crystal & space group & case & functional & work function [eV] \\
\hline
sodium chromium disulfide (NaCrS₂) & P3̄m1, #164 & (112̄0) face, d_slab = 5.3 Å & PBEsol & 4.07 \\
HfMoN₂ & P6̄m2, #187 & (112̄0) face, d_slab = 3.6 Å & PBE & 3.19 \\
NbCrP & Pnma, #62 & (0 0 1) face, d_slab = 3.7 Å & PBE+rVV10L & 4.19 \\
indium bismuthide (InBi) & P4/nmm, #129 & (1 0 0) face, d_slab = 9.9 Å & WC & 4.04 \\